DFT results

Q: What does DD-PBE0 on HSE06 geometries give for the Hg_Hf defect in monoclinic HfO₂ (charge -3, spin 1/2, about C1 symmetry, nucleus: Hf with 7 O at 2.06 to 2.21 Å, 3.89 Å from the atom with the most spin) (remark: this charge is never the stable one; the isotropic part lacks core polarization)?
A: The isotropic ¹⁷⁷Hf hyperfine coupling a is 6.78 MHz and the axial ¹⁷⁷Hf hyperfine coupling b (A∥ = a + 2b) is 0.69 MHz.